Calculated properties

crystal & space group & case & functional & remark & result \\
\hline
orthorhombic Ba-Zn-Al compound Ba$_2$ZnAl$_2$(010) slab & Immm & 10.3 Å film & EV93 & - & E$_{vac}$ − E$_F$ 3.0 eV \\
Ti2CGe MAX phase & P63/mmc & neutral Ti vacancy, 32-atom cell, from the pure elements & SevenNet-0 (machine-learned potential) & - & E$_f$ 4.0 eV \\
monoclinic In$_2$Ga$_2$P$_3$Sb & Cm & - & DFT (r2SCAN) & - & cell volume per atom 25 A^3/atom \\
monoclinic lanthanum telluride (La$_2$Te$_5$) & P2$_1$/m & Te-site Se (site 5 of 5), 1 in 20 & HSE12s & - & average DOS within approximately ±0.4 eV of the Fermi level 0.198 states/eV per atom \\
rhombohedral Ce$_2$SeF$_4$(10-11) slab & R-3m & 3.5 Å film & SOGGA & - & maximum atom-resolved spin moment 0.959 μB \\
orthorhombic zirconium niobium molybdenum sulfide (Zr$_2$NbMoS$_8$) & Imm2 & neutral vacancy on the S sublattice (site 4 of 4), 24-atom cell & hybrid DFT (HSE06) & - & average DOS within approximately ±0.4 eV of the Fermi level 0.283 states/eV per atom \\
orthorhombic Ag$_2$GeTe$_3$ & Cmc2$_1$ & - & r2SCAN+D3(BJ)-ATM & - & hole conductivity effective mass (directional harmonic mean) 0.260 m_0 \\
cubic scandium chromium hydride (Sc$_2$CrH$_6$) & Fm-3m & neutral vacancy on the H sublattice, 36-atom cell, from the pure elements & rSCAN & doubtful: it includes the strain energy of another functional's geometry & E$_f$ 1.6 eV \\
trigonal Y-Rh-Pd-In compound Y$_2$Rh$_3$PdIn$_2$ & P3m1 & neutral antisite In on the Pd sublattice, 32-atom cell, from the pure elements & hybrid DFT (HSE06) & doubtful: it includes the strain energy of another functional's geometry & E$_f$ 0.7 eV \\
rhombohedral barium nickel germanide (BaNi$_2$Ge) & R-3m & (11-20) surface, 8.2 Å film & vdW-DF & doubtful: it includes the strain energy of another functional's geometry & E$_{surf}$ 1.0 J m⁻² \\
orthorhombic strontium nickel fluoride (SrNiF$_4$) & Cmc2$_1$ & (010) surface, 14.3 Å film & PBEsol+DMFT & not the ground state & maximum dynamically screened moment of a d shell in the paramagnetic state 1.931 μB; maximum instantaneous local moment of a d shell 1.949 μB \\
rhombohedral indium sesquioxide & - & In-site Na, 1 in 16 & DFT (r2SCAN) & - & a-axis length 5.512 Å; length of lattice vector c 14.67 Å; average distance from the dopant site to its 6 nearest neighbors 2.359 Å; ΔV/V (per-atom volumes) 0.880 % \\